First-principles data

α-quartz SiO2 (P3221), C on Si's site next to interstitial O | HSE (remark: the host may rearrange around C_Si–O_i(+2)) | transition level above valence band (+2/+1) 0.57 eV | transition level below conduction band (+2/+1) 7.21 eV
trirutile-type lithium hexafluorogermanate, S incorporated on the F sublattice, 8j, frac. coords. 0.31 0.31 0.35 | DD-RSH-CAM (remark: further charges may be stable) | transition level above valence band (+3/+2) 5.38 eV | transition level below conduction band (+3/+2) 8.29 eV | transition level above valence band (+2/+1) 6.40 eV | transition level below conduction band (+2/+1) 7.28 eV | transition level above valence band (+1/0) 6.54 eV | transition level below conduction band (+1/0) 7.14 eV